DFT results

When O_As substitutional defect at the interface between TiN(001) and In0.5Ga0.5As(001) (0.72×10¹⁴ per cm²) is calculated with DFT-r2SCAN (remark: the Fermi level reaches a band edge; an idealized interface; this method failed its lab check on Si and Ge), the ΔΦBn (doped − undoped) is -0.10 eV.